Simulation summary

r2SCAN molecular dynamics run on fluorinated monoclinic HfO2(-111), with 18.3 F per nm², after 4.6 exchanges per nm² of O for 2 F, one impact of a neutral 50 eV Ar atom, incident along the normal, on a line that passes 0.85 Å from F 2.1 Å below the top and 1.61 Å from Hf 2.9 Å below the top, slab at 0 K, depths below the host's highest atom, negative above it (remark: one trajectory, not a mean) finished: slab kinetic energy at 25.7 fs = 5.29 eV, slab kinetic energy at 26.7 fs = 7.69 eV, slab kinetic energy at 48.5 fs = 17.83 eV, slab kinetic energy at 89 fs = 19.33 eV, slab kinetic energy at 202.4 fs = 18.69 eV, slab kinetic energy at 274.3 fs = 15.32 eV
LAK on r2SCAN geometries run on Be-doped GaAlAs2 (P-4m2, 1.4×10²¹ cm⁻³, 12.5% of Ga sites substituted), ordered alloy, periodically repeated neutral dopants, lattice constants fixed at the undoped r2SCAN values, no SOC (remark: not checked against measurements) finished: ε_v − ε_F = 0.278 eV, ε_c − ε_F = 2.143 eV
harmonic transition-state theory on RPBE//rev-vdW-DF2 run on reaction cyclo[CCCHCHCH]* → CCHCHCHC* on Mo(110) precovered with 10.7 O per nm², surface cell area 1.12 nm² (remark: the layer has a lower arrangement that the search missed) finished: log10(k_f/s⁻¹) at 200 °C = 4.7, log10(k_f/s⁻¹) at 300 °C = 6.2, log10(k_f/s⁻¹) at 400 °C = 7.2
r2SCAN+rVV10 run on amorphous MgAl2O4 network, one N2 molecule, at one cell's bottleneck, in a ring of 5 Al, 1 Mg and 6 O atoms, centred 1.71 Å from the nearest atom of the undisturbed glass, closest contact N to O 2.21 Å (remark: not checked against measurements; a learned potential made the glass; bonds of the glass change; the gas is partly an ion, which semilocal DFT favours; a lower path may be missing) finished: permeation energy barrier ΔE_perm (top of the easiest pathway through the glass, with the free gas as zero) = 3.67 eV, E_TS − E_min for diffusion (TS: highest point of the easiest path through the glass, min: lowest-energy site) = 3.02 eV, zero-point contribution to the permeation barrier = 0.07 eV